r2SCAN run on crystalline W3Zn on amorphous Al2O3 with 2 O/nm² between them (remark: a learned potential made the glass) finished: work function of the metal surface exposed by separating the interface = 4.848 eV, unrelaxed W_sep = 2.458 J m⁻²
HSE06+SOC run on interface of CdS1−xSex (x = 0.4375) with ZnxMg1−xSe (x = 0.1875), (001) orientation, at the in-plane lattice constant of InP finished: E_c(Zn0.1875Mg0.8125Se) - E_c(CdS0.5625Se0.4375) = 1.111 eV, E_v(CdS0.5625Se0.4375) - E_v(Zn0.1875Mg0.8125Se) = 0.412 eV, computed energy gap of CdS0.5625Se0.4375 = 1.697 eV, computed energy gap of Zn0.1875Mg0.8125Se = 3.220 eV